crystal & symmetry & system & functional & remark & result \\
\hline
SiF2I2* -> SiFI2* + F* on δ-Ni2Si(100) with Ni termination, in the b < a < c setting & - & - & RPBE//rev-vdW-DF2 & not checked against measurements & reaction energy (each species adsorbed separately) -0.49 eV \\
cubic Si & Fd-3m & H_i at the (111) ESF, charge +1 & PBEsol on rescaled r²SCAN geometries (VASP) & not checked against measurements & segregation energy (on the lowest site in or beside the fault, negative if bound) -0.051 eV \\
gaseous CdI & - & name: cadmium monoiodide & CCSD(T)//ωB97X-D3(BJ) & not checked against measurements & vertical ionization energy 8.10 eV; adiabatic ionization energy 8.10 eV; adiabatic electron affinity 2.49 eV \\
Ga-Zn-O in the amorphous phase (Ga:Zn at. ratio 2:1) & - & O atom (neighbours Ga at 1.81 Å (which has 4 O), Zn at 1.89 Å (3 O), Zn at 1.96 Å (4 O); 3.1 Å from the defect) at an O vacancy (charge +1; the missing O was bonded to 2 Ga and 1 Zn; nearest metals Zn at 1.9 Å, Ga at 2.1 Å, Ga at 2.3 Å, Ga at 3.5 Å and Zn at 3.8 Å) & LAK on r²SCAN geometries & not checked against measurements; a learned potential made the glass; this form is never the stable one in HSE06 & isotropic ¹⁷O hyperfine coupling -55.6 MHz; principal ¹⁷O hyperfine value (smallest in size) -45.8 MHz; principal ¹⁷O hyperfine value (middle in size) -46.1 MHz; principal ¹⁷O hyperfine value (largest in size) -75.0 MHz \\
free-standing HfO$_{2}$ slab (parent phase: tetragonal P42/nmc, orientation: (110), cation layers: 4) & - & indexed on a 3.6 × 3.6 × 5.2 Å cell, with 2 H2O taken up on each face per 26 Å² cell & HSE06 on r²SCAN+rVV10 geometries & not checked against measurements; the bare film was held to its symmetry; sensitive to the arrangement of H & change in ionisation energy from the bare film (from the bulk band edge, mean of both faces) -2.56 eV \\
Zn(C2H5)2 adsorbed on Ir(111) precovered with 15.5 Zn per nm² & - & 1.03 nm² cell & rev-vdW-DF2 & - & shortest bond from adsorbate Zn to surface Zn 2.67 Å; Zn-C bond length within the adsorbate 2.02 Å; C-C bond length within the adsorbate 1.53 Å \\
gaseous CF3NO⁻ & - & doublet, anion of: trifluoronitrosomethane & ωB97X-D3(BJ) & - & least positive Hirshfeld charge on one F atom -0.15 e; most positive Hirshfeld charge on one F atom -0.14 e; Hirshfeld charge on the C atom 0.15 e; Hirshfeld charge on the N atom -0.33 e; Hirshfeld charge on the O atom -0.38 e; lowest Hirshfeld spin population on one F atom 0.01 \\
zinc-blende AlAs & F-43m & interstitial H, in the lowest form on its migration path & r2SCAN meta-GGA & not checked against measurements & lowest principal value of the elastic dipole (positive if it expands the crystal) (charge -1, Fermi level at the valence band top) -2.2 eV; middle principal value of the elastic dipole (positive if it expands the crystal) (charge -1, Fermi level at the valence band top) 1.0 eV; highest principal value of the elastic dipole (positive if it expands the crystal) (charge -1, Fermi level at the valence band top) 2.0 eV \\
S⁻ + RuS⁺ ion-pair channel of gas-phase RuS$_{2}$ under electron impact & - & - & ωB97M-V//ωB97X-D3(BJ) & not checked against measurements; unsure, as CCSD(T) disagrees; a ground state's spin is unsure & thermochemical threshold energy at 0 K 9.62 eV \\
gaseous Ir(MeCp)(chd) & - & chd: 1,3-cyclohexadiene & ωB97M-V//PBE0-D3(BJ) & - & ground-state spin multiplicity 1 \\
a (111) superlattice of perovskite SrTiO3 and BaTiO3 & - & 1 and 1 cation planes in turn, stress-free, space group R3m, pseudocubic axes a ≤ b ≤ c & DFT-LDA & the same calculation in PBEsol on the r2SCAN+rVV10 structure missed its lab check & optical permittivity along a 6.35; optical permittivity along b 6.35; optical permittivity along c 6.35 \\
monoclinic P21/c HfO$_{2}$ doped with 3.12% C on the cation sites & - & stress-free, one quasi-random Hf31CO64 cell & DFT (PBEsol) & not checked against measurements & energy relative to the polar Pca21 phase -62.1 meV per formula unit \\
wurtzite AlN alloyed with Zn at 2.08% of the metal sites and O at 2.08% of the non-metal sites & - & stress-free, one quasi-random Al47ZnN47O cell & DFT (PBEsol) & not checked against measurements & lattice constant a 3.115 Å; lattice constant c 4.988 Å \\
HF-induced splitting of Si(OH)$_{3}$-OSiF$_{3}$ (SiO$_{2}$ model cluster) at its Si–O bond with H$_{3}$O⁺ as co-reactant under aqueous conditions & - & 3 further explicit waters, etchant at 1 mol/L, its parts already together, associative path & r²SCAN-D4/SMD//B3LYP-D4 & this method missed its lab check & Gibbs energy of the reactant complex relative to the separated reactants (25 °C) 26.0 kJ/mol; Gibbs energy of the first transition state relative to the separated reactants (Si-F forms and H transfer, 25 °C) 44.7 kJ/mol; Gibbs energy of the intermediate relative to the separated reactants (adduct, 25 °C) 18.8 kJ/mol; Gibbs energy of the second transition state relative to the separated reactants (Si-O breaks and H transfer, 25 °C) 37.6 kJ/mol; Gibbs energy of the product complex relative to the separated reactants (25 °C) 13.3 kJ/mol \\
rutile TiO2 with 1 Hf for Ti in 8 formula units & - & (101) film clamped to the lattice of RuO2, space group P-1, the ideal rutile cell's axes & r²SCAN+rVV10 & this method missed its lab check; for one orientation of the dopants; r2SCAN+rVV10 missed a lab check of how strain shifts anatase's soft mode; undoped rutile TiO2 comes out much too soft & soft-mode frequency along a 43 cm-1; soft-mode frequency along b 43 cm-1; soft-mode frequency along c 43 cm-1; soft-mode share of the ionic permittivity along a 0.57; soft-mode share of the ionic permittivity along b 0.46; soft-mode share of the ionic permittivity along c 0.28 \\
hydroxylated anatase TiO$_{2}$(001) (4.7 terminal OH nm⁻²) & - & reaction O-H* + TiCl4 → O-TiCl3* + HCl (first ligand exchange), 1.28 nm² cell & HSE06-D3(BJ)//r²SCAN+rVV10 & not checked against measurements; other bonds change too & reaction energy (from the separated reactants to the separated products) -0.38 eV; reaction energy (from the separated reactants to the adsorbed products, before desorption) -0.87 eV; desorption energy of the gaseous product 0.49 eV \\